compound  space group  system  functional  remark  result  experimental value
Pd3PtSr2  R-3m  ε_biax = +0.8% in the (10-10) plane  DFT-PBEsol  -  DOS within ~0.2 eV of EF 0.561 states/eV per atom; ΔE vs. the undeformed cell 1.336 meV/atom; half-trace of the in-plane stress tensor (compression negative) 1.341 GPa  -
Al3Pt2  R-3m  -  HISS  -  cell volume per atom 15.0 Å3/atom  -
CaCs2Cl2I2  I4/mmm  uniaxial [100] strain of +1.5%  DFT-PBEsol  -  cell volume per atom 39.7 Å3/atom  -
Al4In4SbAs7  R3m  -  DFT-HSE06  doubtful: the gap is so narrow that the bands may be inverted  directionally averaged hole effective mass (harmonic mean) 0.199 m_0  -
CaMgTe2  P4/mmm  -  DFT-HSE06  -  calculated minimum direct band gap 1.366 eV  -
Ga3PtMg  I4mm  -  DFT-PBEsol  -  (ρλ)_c 19.49 10⁻¹⁶ Ω m²  -
ZnCdMg2TeSe3  Pmm2  -  GW (G0W0@HSE06)  -  calculated energy gap 2.87 eV  -
YInO3  P63cm  -  DFT-r2SCAN  -  low-frequency dielectric constant 12.6  static permittivity 10 (hexagonal, 298 K, impedance analysis)
Pt2HfMgSr  I-4m2  -  DFT-PBEsol  -  cell volume per atom 22.0 Å3/atom  -
Hg2Ca3P4  C2/m  -  DFT-PBEsol  -  bulk modulus B0 59 GPa  -
Zn2SeTe  P4/mmm  -  DFT-r2SCAN  -  cell volume per atom 21.2 Å3/atom  -
AlInP2  I-42d  ε_biax = -1.5% in the (001) plane  DFT (LDA)  -  cell volume per atom 21.9 Å3/atom  -